{"compound": "SiCl2N(C(CH3)(NCH3))(CH3) adsorbed on Co/Si-terminated CoSi2(110)", "method": "rev-vdW-DF2", "remark": "this method missed its lab check", "formation energy against CH₄(g), NH₃(g), SiH₄(g), HCl(g) and H₂(g) [eV]": 0.29}
{"compound": "gaseous CBrI2", "system": "name: bromodiiodomethyl radical", "method": "G0W0@ωB97X-D3(BJ)//ωB97X-D3(BJ)", "remark": "not checked against measurements", "IE of occupied level 1, numbered from the top with degenerate levels merged [eV]": 8.0, "IE of occupied level 2, numbered from the top with degenerate levels merged [eV]": 9.7, "IE of occupied level 3, numbered from the top with degenerate levels merged [eV]": 10.0, "IE of occupied level 4, numbered from the top with degenerate levels merged [eV]": 10.4, "IE of occupied level 5, numbered from the top with degenerate levels merged [eV]": 10.5, "IE of occupied level 6, numbered from the top with degenerate levels merged [eV]": 11.0}